Calculated properties

Calculations on molybdenum diphosphide (Cmc2_1, no. 36) with PBEsol+DMFT yield a largest lasting moment of a d shell in the paramagnet of 0.000 μB, a largest instantaneous moment of a d shell of 1.706 μB and a mass enhancement of the quasiparticles of 1.081. Calculations on PbTlSeBr (R3m, no. 160) with rev-vdW-DF2 yield a hole mass (harmonic mean over directions) of 0.384 m_e. Calculations on Sr2H2O2ClBr (P3m1, no. 156) with TASK yield an onset of strong absorption (10 per μm) of 8.270 eV, a reflectance at 589 nm of 5.084 %, a refractive index at 589 nm of 1.582, an extinction coefficient at 589 nm of 0.000, a refractive index at 193 nm of 1.757 and an extinction coefficient at 193 nm of 0.000. Calculations on TiW2N (P4/nmm, no. 129) with TM yield a density of states within about 0.4 eV of the Fermi level of 0.589 states/eV per atom.